Calculations on the (111) surface of FeNi3Si8 (Pm-3m) with r2SCAN meta-GGA (remark: on (111), O next to Si, H to Ni) yield a r2SCAN H2O(g) dissociative chemisorption barrier of 0.22 eV, a H2O dissociation barrier relative to the adsorbed molecule at the r2SCAN level of 0.47 eV and a r2SCAN transition-state energy for H2O dissociation of 0.22 eV.
Calculations on Mn9Ag2Al5 (P4mm) with r2SCAN meta-GGA (remark: the magnetic order is undecided) yield a maximum local magnetic moment of 3.88 Bohr magnetons, a volume magnetization μ_0M of 0.48 T and an abs(P(E_F)) of 15 %.
In experiments on OsSSb (arsenopyrite type, P21/c), the density is 10.35 g/cm³ (298 K, X-ray density). Calculations on OsSSb (P21, No. 4) with r2SCAN+rVV10 yield a density of 10.28 g/cm^3, a decomposition energy ΔE_d (compound minus competing phases) of 65 meV per atom and a cohesive energy E_c of 5.10 eV per atom.
With r2SCAN meta-GGA, we obtain for the (011) surface plane of C2HfTa2 (Immm, No. 71) a γ_surf of 2.8 J/m^2.
With r2SCAN+rVV10, we obtain for Mg3O12Si4 (Cc, No. 9) a net magnetic moment μ of 0.0 μB per atom.
Calculations on O4Pb2Th (I4/mmm, No. 139) with r2SCAN+U yield a formation energy per atom of -2.6 eV per atom.
Calculations on BeCdP8Zn2 (C2, No. 5) with r2SCAN+rVV10 yield a net magnetic moment μ of 0.0 μB per atom.
With r2SCAN meta-GGA, we obtain for the (10-11) surface plane of B8Ba24IrO24P7 (P-3m1, No. 164) (remark: may be polar) a γ_surf of 0.9 J/m^2.
Calculations on Be2CdS5Zn2 (P1, No. 1) with r2SCAN+rVV10 yield a formation energy per atom of -1.0 eV per atom.
With DFT (PBEsol), we obtain for La47MgNNi15 (Cm, No. 8) a density of 6.94 g/cm^3, a decomposition energy ΔE_d (compound minus competing phases) of 31 meV per atom and a N(E_F) of 1.14 per eV per atom.
With r2SCAN meta-GGA, we obtain for PtRhSi2 (P21/m, No. 11) an atomic volume of 14 Å3/atom.
Calculations on TaNi7P2 (I4/mmm) with r2SCAN meta-GGA yield a K_0 of 215 GPa.
Calculations on cubic pyrochlore Bi2O7Ti2 with r2SCAN+U yield a formation energy per atom of -2.4 eV per atom.
With r2SCAN meta-GGA, we obtain for Mg5PbPd5Rh (P4/nmm, No. 129) a density of 8.22 g/cm^3, a decomposition energy ΔE_d (compound minus competing phases) of 47 meV per atom, a cohesive energy E_c of 3.69 eV per atom and a N(E_F) of 0.49 per eV per atom.
In the lab, CaIn2S4 (spinel, Fd-3m) shows a density of 4.1 g/cm³. With r2SCAN+rVV10, we obtain for CaIn2S4 (Fddd, No. 70) a density of 3.91 g/cm^3, a decomposition energy ΔE_d (compound minus competing phases) of 32 meV per atom and a cohesive energy E_c of 4.06 eV per atom.
With r2SCAN meta-GGA, we obtain for LaTaNi2Si2 (P-3m1) a formation energy per atom of -0.7 eV per atom.